Calculated properties

Q: What does DFT-r2SCAN give for an In atom (bonded to 6 O; 3.83 Å from the defect) at two interstitial H from a split H2 (charge 0; as one H on metal and a hydroxyl; the metals nearest to either H are In at 1.9 Å, Zn at 2.4 Å, Zn at 2.4 Å, Zn at 2.5 Å and Zn at 2.5 Å) in a-In–Ga–Zn–O with cation ratio In:Ga:Zn = 2:1:2 (remark: not checked against measurements; a learned potential made the glass; with the core hole its sign may differ)?
A: The In 1s XPS binding energy shift (initial-state approximation) referenced to the mean of all In sites in the defect-free film is -0.48 eV and the defect-induced initial-state shift in the In 1s binding energy of the same atom is 0.03 eV.

Task: estimate the r2SCAN+rVV10 result for the etch step PF3(g) → F (on 1 In) + PF2 (on 1 As) (PF3 breaking its P-F bond) on bare (110) surface of InAs (1.57 nm² supercell) (remark: the saddle may be that of another motion).
Answer: scissile F–P bond length in the transition structure 2.56 Å

Q: What does DFT-r2SCAN give for Si$_{Ga}$ in GaP (charge +1, Td symmetry, local vibrational mode: the only one, 3-fold degenerate)?
A: The harmonic frequency is 456 cm-1, the harmonic mode frequency ω (64-site supercell, Brillouin zone sampled at one point) is 460 cm-1 and the harmonic frequency with the defect's ²⁸Si replaced by ³⁰Si is 448 cm-1.

Q: What does DFT-HSE06 give for F on O's site next to Ti on Mg's site in MgO (Fm-3m) (charge 0, spin 3/2, about Cs symmetry, nucleus: F with 3 Mg at 2.00 to 2.04 Å and 1 Ti at 2.28 Å, part of the defect, 2.28 Å from the atom with the most spin)?
A: The spin-up minus spin-down electron count in the atom's Voronoi cell is 0.117 electrons, the integrated s spin density inside the atomic PAW sphere is 0.006 electrons and the integrated p spin density inside the atomic PAW sphere is 0.025 electrons.

Task: estimate the transition-state theory with Eckart tunneling on ωB97M-V//ωB97X-D3(BJ) result for the gas-phase oxidative addition Rh(hfac)(CO)2 + SiH2Cl2 → Rh(SiH2Cl)(hfac)Cl(CO)2 (hfac: hexafluoroacetylacetonate) (remark: this method missed its lab check on rates; may be far slower at low pressure).
Answer: log10 of the per-collision reaction probability at 100 °C in the high-pressure limit -18.9, log10 of the per-collision reaction probability at 200 °C in the high-pressure limit -16.2, log10 of the per-collision reaction probability at 300 °C in the high-pressure limit -14.4 and log10 of the per-collision reaction probability at 400 °C in the high-pressure limit -13.1

Q: What does r2SCAN+rVV10 give for a Cl atom (bonded to 3 Y of the surface) of reacted MoO2Cl2 (split into ClMoO2 (on O and Y) and Cl (on Y)) on fluorinated bixbyite Y$_2$O$_3$(111) slab with 3.1 bridge-site F atoms per nm² of surface (surface coverage 0.52 nm⁻²) (remark: other products may be lower)?
A: The min. Cl-Y bond length (to surface) is 2.90 Å, the distance from Cl to the farthest surface Y atom bonded to it is 2.97 Å and the height above the topmost non-hydrogen atom of the adsorbate-free surface is 0.5 Å.

Task: estimate the TASK on r2SCAN geometries result for 1.3×10²¹ cm⁻³ Ti-doped SiC (polytype 4H, P63mc, C-site dopant fraction 2.78%) (uncharged dopants in a regular array, each on a quasi-cubic site next to 4 silicon atoms, r2SCAN lattice as before doping, mirror-only site symmetry, SOC ignored) (remark: not checked against measurements).
Answer: free-carrier-to-dopant ratio n$_{free}$/N$_{dop}$ (carriers in host bands) 0.00

Task: estimate the harmonic transition-state theory on rev-vdW-DF2 result for the reaction C2* → 2 C* on Ru/Si-terminated CsCl-type RuSi(110) precovered with 12.3 Si per nm² (0.97 nm² surface supercell) (remark: this method missed its lab check on clean surfaces' barriers; the surface itself rearranges; the saddle has no imaginary mode on a rigid slab).
Answer: log10 of the forward rate coefficient in s⁻¹ at 200 °C -2.0, log10 of the forward rate coefficient in s⁻¹ at 300 °C 0.6 and log10 of the forward rate coefficient in s⁻¹ at 400 °C 2.5

Q: What does HSE06 on r2SCAN geometries give for a Ga atom (with a share of the trapped electrons; neighbours O at 1.91, 1.93 and 2.00 Å; nearest metal Zn at 2.60 Å; 1.48 Å from the defect) at an O vacancy (charge 0; the missing O was bonded to 1 Ga and 2 Zn; nearest metals Ga at 1.5 Å, Zn at 1.5 Å, Zn at 2.2 Å, Zn at 3.2 Å and Zn at 3.6 Å) in a-Ga-Zn-O (cation ratio Ga:Zn = 1:5) (remark: such values missed their lab check; a learned potential made the glass)?
A: The nuclear quadrupole coupling constant C_Q of ⁷¹Ga is -22.3 MHz and the quadrupole asymmetry parameter η is 0.55.

Task: estimate the rev-vdW-DF2 result for (CH3)3CNH2 adsorbed on Mo(110) precovered with 10.7 O per nm² (1.12 nm² cell) (remark: the layer has a lower arrangement that the search missed).
Answer: shortest N–Mo bond length between adsorbate and surface 2.35 Å, largest C-C bond length inside the adsorbate 1.54 Å and length of the C–N bond in the adsorbed state 1.52 Å

Q: What does rev-vdW-DF2//r2SCAN+rVV10 give for the reaction OH(surface) + 1/2 Cl2(g) → Cl(surface) + 1/2 O2(g) + 1/2 H2(g) on α-quartz SiO2(10-10) with 7.6 vicinal silanols per nm², after replacing 2.3 OH per nm² by Cl (1.31 nm² cell) (remark: not checked against measurements)?
A: The ΔE$_r$ averaged over coverage from 0 to this value is 2.02 eV.

Task: estimate the RPBE on rescaled r2SCAN geometries result for a free-standing 2.84 nm thick (111) film of Al2Sc (Fd-3m) (25 atomic layers, both faces Al-terminated and cut 1.64 Å above the next Sc layer, 300 K, current along [10-1]) (remark: not checked against measurements).
Answer: ballistic conductance per unit width at E − E$_F$ = -0.2 eV 17.6 G₀/nm, ballistic conductance per unit width at E − E$_F$ = -0.1 eV 18.0 G₀/nm, ballistic conductance per unit width at E − E$_F$ = +0.1 eV 13.4 G₀/nm and ballistic conductance per unit width at E − E$_F$ = +0.2 eV 11.9 G₀/nm